Simulation summary

When YScGaN3 (yttrium scandium gallium nitride) [No. 44] (at a pressure of 10 GPa) is calculated with GGA-PBEsol, the hole effective mass m_h* harmonically averaged over directions is 0.459 m_0.
As measured, unstrained SnBr2 (Pnma) has a band gap of 3.4 eV. We ran rev-vdW-DF2 on tin(II) bromide (SnBr2) [No. 164] (in the GeBr2 lattice) and found that its theoretical lowest direct bandgap is 1.647 eV.
We ran PET-OMAD-S (machine-learned potential) on the Nb-Pt compound NbPt [No. 221] and found that its energy per atom referenced to the Pmma structure is 409.4 meV per atom.
We ran WC on Ti3Nb3Au2 [R32] and found that its theoretical band-gap energy is 0.00 eV.
When In8N3As4Sb [No. 156] is calculated with r²SCAN, the cell parameter a is 4.050 Å, the cell length c is 27.04 Å, the crystallographic density D_x is 5.974 g cm⁻³ and the average distance from each atom to its closest neighbor is 2.390 Å.
When thiourea (CH4N2S) phase VI (at a pressure of 6 GPa) is calculated with HSE06+D3, the theoretical lowest direct bandgap is 4.124 eV and the hole effective mass m_h* harmonically averaged over directions is 1.381 m_0.
When Ba4In4AsP3 [No. 6] is calculated with GGA-PBEsol, the volume is 29.7 A^3/atom.
When the Hf-Ti-Ir-Zn compound HfTiIr4Zn2 [No. 119] is calculated with GGA-PBEsol, the volume is 14.6 A^3/atom.
When the Ca-In compound CaIn3 [No. 221] is calculated with r²SCAN, the polycrystalline longitudinal sound velocity is 3.445 km s⁻¹, the shear sound speed (polycrystalline) is 1.939 km s⁻¹ and the θ_D from the mean sound velocity is 217.4 K.
We ran M05 on Zn2Si2P3As [No. 5] and found that its theoretical lowest direct bandgap is 2.917 eV.
When Ni6Ga2Al [C2/m] is calculated with r²SCAN+rVV10 (remark: doubtful: it includes the strain energy of another functional's geometry), the heat of formation is -0.29 eV/atom.
When U2Ta [P6/mmm] is calculated with HSE, the electronic DOS in a window of about ±0.2 eV centered on the Fermi energy is 0.961 states/eV per atom and the mean Fermi speed is 3.388 10⁵ m/s.
We ran HSE on CsRbO8BrCl [No. 160] and found that its theoretical band-gap energy is 5.86 eV.
When Ge7SSe5Te [R3m] is calculated with PET-OMAD-S (machine-learned potential), the VRH shear modulus G is 25.34 GPa, the VRH-averaged elastic modulus E is 63.51 GPa, the C11 is 97.37 GPa, the C12 is 28.13 GPa, the C13 is 31.73 GPa and the C33 is 41.36 GPa.
When Sr2CuSb2O8 [No. 12] is calculated with DFT-LDA (remark: doubtful: it includes the strain energy of another functional's geometry), the heat of formation is -1.86 eV/atom.
We ran HSE12s on the Zr-Ti-Ta-Bi compound Zr4Ti2TaBi [No. 38] and found that its volume is 21.1 A^3/atom.